First-principles data

the gas-phase ligand exchange Cu(Me-amd) + BH3 → CuH + BH2N(C(CH3)(NCH3))(CH3), Me-amd: N,N'-dimethylacetamidinate; ωB97X-D3(BJ); length of the new copper–hydrogen bond in the first reaction product 1.49 Å; MBO of the newly formed Cu–H bond in product 1 1.02; Hirshfeld partial charge on the Cu atom of the first product 0.20 e; B-N bond length in the second product (bond formed by the reaction) 1.60 Å; Mayer bond order of the second product's new boron–nitrogen bond 1.62; Hirshfeld charge at the B center of the second product 0.03 e